When a defect pair of a Ge monovacancy and a Si monovacancy in zinc-blende Si0.5Ge0.5 (ordered alloy, q = -1, S = 1/2, approximately C1 symmetry) is calculated with HSE (remark: the ground state is unsure; sensitive to the k-mesh), the summed spin population Σρ(Ge) is 0.69 electrons and the summed spin population Σρ(Si) is 0.31 electrons.
We ran PBEsol on HSE06 geometries on interstitial H in α-quartz GeO2 (charge state 0, total spin 1/2, approximate point group C1) (remark: this charge is never the stable one) and found that its summed spin population Σρ(Ge) is 0.46 electrons, its summed spin population Σρ(H) is 0.02 electrons and its summed spin population Σρ(O) is 0.52 electrons.
When a defect pair of Ge substituting for Si and N substituting for O in quartz (SiO2) (P3221, #154) (charge state +1, total spin 1, approximate point group C1) is calculated with r2SCAN on HSE06 geometries, the summed spin population Σρ(Ge) is -0.01 electrons, the summed spin population Σρ(N) is 1.75 electrons, the summed spin population Σρ(O) is 0.27 electrons and the summed spin population Σρ(Si) is -0.01 electrons.
We ran PBEsol on HSE06 geometries on Ge on Si's site next to a vacancy of N in beta-Si3N4 (P63/m) (charge -2, spin 1/2, on the N site with 3 Si at a mean 1.74 Å, about Cs symmetry) and found that its summed spin population Σρ(Ge) is 0.30 electrons, its summed spin population Σρ(N) is 0.37 electrons and its summed spin population Σρ(Si) is 0.33 electrons.